Computed values

Calculations on BeSiSb2 (space group I-42d, #122) with DFT (r2SCAN) yield an a of 5.830 Å and a cell parameter along the c axis of 11.62 Å.
Calculations on Mo substituting for Ni in L12 MnNi3 (8.33% Mo doping) with DFT (r2SCAN) (remark: doubtful) yield an a of 3.578 Å, an average nearest-neighbor distance at the 12-coordinate dopant site of 2.559 Å and a relative variation of the volume per atom of 2.536 %.
Calculations on Os substituting for Ru in La3Ru (space group Pnma, #62) (1 out of 8) with DFT (r2SCAN) yield an a of 7.278 Å, a b-axis lattice constant of 10.04 Å, a cell parameter along the c axis of 6.829 Å, an average nearest-neighbor distance at the 6-coordinate dopant site of 2.940 Å and a relative variation of the volume per atom of 0.097 %.
Calculations on HfTiCu2Ge4 (space group P4mm) with DFT (r2SCAN) yield an a of 3.724 Å and a cell parameter along the c axis of 8.944 Å.
Calculations on Rh substituting for Co in Sc3CoIn (space group P63/mmc, #194) (1 out of 6) with DFT (r2SCAN) yield an a of 6.916 Å, a cell parameter along the c axis of 5.115 Å, an average nearest-neighbor distance at the 8-coordinate dopant site of 2.569 Å and a relative variation of the volume per atom of 1.243 %.
Calculations on In9Ga2Sn (space group Pmmm, #47) with DFT (r2SCAN) yield an a of 4.334 Å, a b-axis lattice constant of 4.976 Å and a cell parameter along the c axis of 13.94 Å.
With DFT (r2SCAN), we obtain for V2Te3 (space group R-3c, #167) an a of 6.883 Å and a cell parameter along the c axis of 18.08 Å.
With DFT (r2SCAN), we obtain for Mn substituting for vanadium in VN (vanadium(III) nitride) (space group I41md, #109) (1 out of 18) an a of 2.671 Å, a cell parameter along the c axis of 9.511 Å, an average nearest-neighbor distance at the 6-coordinate dopant site of 2.088 Å and a relative variation of the volume per atom of 0.047 %.